La<sub>2</sub>N<sub>2</sub>S (101) (space group C2/c)
functional: r²SCAN
surface energy σ: 0.72 J/m^2

MgGaF5 (space group P1), (101) surface
functional: r²SCAN
surface energy σ: 0.66 J/m^2

Ac<sub>3</sub>N<sub>2</sub> (01-18) (space group R-3m)
functional: r²SCAN
surface energy σ: 0.56 J/m^2

Ag2HgSnS4 (space group Pmn21), (230) surface
functional: r²SCAN+rVV10
surface energy σ: 0.39 J/m^2

RuIr<sub>3</sub>O<sub>8</sub> (001) (space group Immm)
functional: r²SCAN
surface energy σ: 1.65 J/m^2

Ba<sub>4</sub>UN<sub>4</sub> (001) (space group C2/m)
functional: r²SCAN
surface energy σ: 0.25 J/m^2

Ag<sub>2</sub>HgSiO<sub>4</sub> (311) (space group Fmm2)
functional: r²SCAN
remark: perhaps lowered by a distortion
surface energy σ: 0.68 J/m^2

Pm<sub>3</sub>Nb<sub>2</sub>N<sub>6</sub> (100) (space group I4/mmm)
functional: r²SCAN
surface energy σ: 1.39 J/m^2

MgSn<sub>2</sub>Sb<sub>2</sub> (150) (space group Cmc2<sub>1</sub>)
functional: r²SCAN+rVV10
surface energy σ: 0.43 J/m^2

La<sub>2</sub>Mg<sub>2</sub>Al<sub>15</sub> (0001) (space group R-3m)
functional: r²SCAN
surface energy σ: 0.86 J/m^2

AgCuHgGeTe4 (space group I-4), (110) surface
functional: r²SCAN
surface energy σ: 0.33 J/m^2

CdGa<sub>4</sub>As<sub>4</sub>Se (11-20) (space group R3m)
functional: r²SCAN+rVV10
surface energy σ: 0.74 J/m^2

CaCdGe (20-21) (space group P-62m)
functional: r²SCAN
surface energy σ: 0.92 J/m^2

TlTeS (10-3) (space group P2<sub>1</sub>)
functional: r²SCAN+rVV10
surface energy σ: 0.23 J/m^2

orthorhombic MgGeN2 (space group Pna21), (110) surface
functional: r²SCAN
surface energy σ: 1.92 J/m^2

osmium disilicide (101) (space group Cmce)
functional: r²SCAN
surface energy σ: 1.74 J/m^2

Ca3IrSi3 (space group Cmcm), (021) surface
functional: r²SCAN
surface energy σ: 0.98 J/m^2

Mn<sub>4</sub>Co<sub>5</sub>Ga (0001) (space group R-3m)
functional: r²SCAN
surface energy σ: 2.31 J/m^2

TiTcB<sub>2</sub> (101) (space group Pnma)
functional: r²SCAN
surface energy σ: 2.76 J/m^2

Sc<sub>2</sub>Ni<sub>2</sub>Cd<sub>3</sub> (010) (space group Cmmm), without spin polarization
functional: r²SCAN
surface energy σ: 0.93 J/m^2

Fe<sub>6</sub>BC (110) (space group Pmc2<sub>1</sub>)
functional: r²SCAN
surface energy σ: 2.28 J/m^2

Li<sub>2</sub>MgGeTe<sub>4</sub> (211) (space group I-4)
functional: r²SCAN+rVV10
surface energy σ: 0.48 J/m^2

DyMgPd (space group P-62m), (10-10) surface
functional: r²SCAN
surface energy σ: 1.14 J/m^2

Nb5InC2 (space group Immm), (103) surface
functional: r²SCAN
surface energy σ: 2.10 J/m^2